Simulation summary

ZrBaF$_6$ (space group P2$_1$/c) was studied in r2SCAN meta-GGA, where its mean on site force constant (Ba) equals 89 N/m, its mean on site force constant (Zr) equals 469 N/m and its mean on site force constant (F) equals 118 N/m. Within r2SCAN meta-GGA, NbLi$_4$KO$_5$ (space group P-1) is found to have a mean on site force constant (K) of 43 N/m, a mean on site force constant (Li) of 90 N/m, a mean on site force constant (Nb) of 565 N/m and a mean on site force constant (O) of 196 N/m. Within r2SCAN meta-GGA, AuRb$_3$Si$_4$ (space group Pmmn) is found to have a mean on site force constant (Rb) of 24 N/m, a mean on site force constant (Au) of 98 N/m and a mean on site force constant (Si) of 132 N/m. Within r2SCAN meta-GGA, Sn$_2$Cr$_3$Se$_8$ (space group C2/m) is found to have a mean on site force constant (Cr) of 146 N/m, a mean on site force constant (Sn) of 117 N/m and a mean on site force constant (Se) of 102 N/m. Within r²SCAN+rVV10, TeSe (space group P1) is found to have a mean on site force constant (Te) of 84 N/m and a mean on site force constant (Se) of 84 N/m. Within r2SCAN meta-GGA, In$_3$Sc$_9$N$_2$ (space group P-3m1) is found to have a mean on site force constant (Sc) of 112 N/m, a mean on site force constant (In) of 95 N/m and a mean on site force constant (N) of 149 N/m. Within r2SCAN meta-GGA, GaIr$_2$Ta$_2$Sb (space group I-42d) is found to have a mean on site force constant (Ta) of 260 N/m, a mean on site force constant (Ir) of 280 N/m, a mean on site force constant (Ga) of 134 N/m and a mean on site force constant (Sb) of 235 N/m. Within r2SCAN meta-GGA, K$_3$SiNO$_3$F$_6$ (space group P6$_3$/mmc) is found to have a mean on site force constant (K) of 38 N/m, a mean on site force constant (Si) of 652 N/m, a mean on site force constant (N) of 943 N/m, a mean on site force constant (O) of 372 N/m and a mean on site force constant (F) of 178 N/m. Ca$_6$Te$_5$ (space group C2/m) was studied in r²SCAN+rVV10, where its mean on site force constant (Ca) equals 59 N/m and its mean on site force constant (Te) equals 76 N/m. Within r2SCAN meta-GGA, CrSc$_3$Mg$_2$S$_8$ (space group R-3m) is found to have a mean on site force constant (Mg) of 103 N/m, a mean on site force constant (Sc) of 142 N/m, a mean on site force constant (Cr) of 154 N/m and a mean on site force constant (S) of 127 N/m. TiCuO$_3$ (space group P-1) was studied in r2SCAN meta-GGA, where its mean on site force constant (Cu) equals 197 N/m, its mean on site force constant (Ti) equals 346 N/m and its mean on site force constant (O) equals 211 N/m. Within r2SCAN meta-GGA, YPd3S4 (space group Pm-3n) is found to have a mean on site force constant (Y) of 53 N/m, a mean on site force constant (Pd) of 155 N/m and a mean on site force constant (S) of 150 N/m. NaTbP2S6 (space group P-1) was studied in r2SCAN meta-GGA, where its mean on site force constant (Na) equals 20 N/m, its mean on site force constant (Tb) equals 122 N/m, its mean on site force constant (P) equals 393 N/m and its mean on site force constant (S) equals 152 N/m. Within r2SCAN meta-GGA, RhBaTeO$_6$ (space group P312) is found to have a mean on site force constant (Ba) of 82 N/m, a mean on site force constant (Rh) of 568 N/m, a mean on site force constant (Te) of 657 N/m and a mean on site force constant (O) of 220 N/m. Sn$_2$Cd$_2$SbAs$_3$ (space group C2) was studied in r²SCAN+rVV10, where its mean on site force constant (Cd) equals 85 N/m, its mean on site force constant (Sn) equals 154 N/m, its mean on site force constant (Sb) equals 135 N/m and its mean on site force constant (As) equals 139 N/m. Within r²SCAN+U, SrAgNiF6 (space group P21/c) is found to have a mean on site force constant (Ag) of 161 N/m, a mean on site force constant (Sr) of 127 N/m, a mean on site force constant (Ni) of 248 N/m and a mean on site force constant (F) of 93 N/m. Ca$_3$Sb$_2$ (space group P-3m1) was studied in r²SCAN+rVV10, where its mean on site force constant (Ca) equals 62 N/m and its mean on site force constant (Sb) equals 81 N/m. Within r2SCAN meta-GGA, ZrF4 (space group P42/m) is found to have a mean on site force constant (Zr) of 419 N/m and a mean on site force constant (F) of 137 N/m. CrH$_2$ (space group I4/mmm) was studied in r2SCAN meta-GGA, where its mean on site force constant (Cr) equals 143 N/m and its mean on site force constant (H) equals 65 N/m. Within r2SCAN meta-GGA, DyCoSn2 (space group P-1, triclinic) is found to have a mean on site force constant (Dy) of 76 N/m, a mean on site force constant (Co) of 121 N/m and a mean on site force constant (Sn) of 130 N/m. Within r²SCAN+rVV10, Sn$_2$Mg$_2$AsP$_3$ (space group C2) is found to have a mean on site force constant (Mg) of 101 N/m, a mean on site force constant (Sn) of 183 N/m, a mean on site force constant (As) of 148 N/m and a mean on site force constant (P) of 155 N/m. Within r2SCAN meta-GGA, ZnLi$_2$Br$_4$ (space group Pnma) is found to have a mean on site force constant (Li) of 17 N/m, a mean on site force constant (Zn) of 110 N/m and a mean on site force constant (Br) of 61 N/m. wurtzite GaP was studied in r2SCAN meta-GGA, where its mean on site force constant (Ga) equals 171 N/m and its mean on site force constant (P) equals 204 N/m. Within r²SCAN+U, FeIn(AsO4)2 (space group I-4m2, tetragonal) is found to have a mean on site force constant (Fe) of 140 N/m, a mean on site force constant (In) of 245 N/m, a mean on site force constant (As) of 758 N/m and a mean on site force constant (O) of 269 N/m. C$_4$H$_4$BrCsN$_2$O$_3$ (space group P2$_1$/c) was studied in r²SCAN+rVV10, where its mean on site force constant (Cs) equals 34 N/m, its mean on site force constant (C) equals 870 N/m, its mean on site force constant (O) equals 468 N/m, its mean on site force constant (N) equals 800 N/m, its mean on site force constant (H) equals 227 N/m and its mean on site force constant (Br) equals 33 N/m. Within r2SCAN meta-GGA, CoSb2-type IrN$_2$ is found to have a mean on site force constant (Ir) of 640 N/m and a mean on site force constant (N) of 406 N/m. Within r²SCAN+rVV10, NpCs$_2$Br$_6$ (space group Fm-3m) is found to have a mean on site force constant (Cs) of 18 N/m, a mean on site force constant (Np) of 237 N/m and a mean on site force constant (Br) of 56 N/m. Within r2SCAN meta-GGA, Ca2(CO3)F2 (space group Pbcn) is found to have a mean on site force constant (Ca) of 126 N/m, a mean on site force constant (C) of 913 N/m, a mean on site force constant (O) of 398 N/m and a mean on site force constant (F) of 86 N/m. Within r²SCAN+U, FeMg$_2$O$_4$ (space group Cmmm) is found to have a mean on site force constant (Mg) of 180 N/m, a mean on site force constant (Fe) of 528 N/m and a mean on site force constant (O) of 231 N/m. CoCaP$_2$O$_7$ (space group P-1) was studied in r²SCAN+U, where its mean on site force constant (Ca) equals 118 N/m, its mean on site force constant (Co) equals 142 N/m, its mean on site force constant (P) equals 1027 N/m and its mean on site force constant (O) equals 360 N/m. Y$_3$VO$_8$H$_3$ (space group P2$_1$/m) was studied in r²SCAN+U, where its mean on site force constant (Y) equals 235 N/m, its mean on site force constant (V) equals 576 N/m, its mean on site force constant (O) equals 267 N/m and its mean on site force constant (H) equals 277 N/m. Within r²SCAN+rVV10, SnSr$_4$Se$_5$ (space group I4) is found to have a mean on site force constant (Sr) of 76 N/m, a mean on site force constant (Sn) of 55 N/m and a mean on site force constant (Se) of 72 N/m.